DFT results

InRuCo₂C (space group P4/mmm) was studied in r2SCAN meta-GGA, where its indium 5p occupation number per atom equals 2.2, its In 5p-band center vs. EF (occupied states) equals -3.98 eV, its carbon 2p occupation number per atom equals 3.4 and its C 2p-band center vs. EF (occupied states) equals -5.72 eV.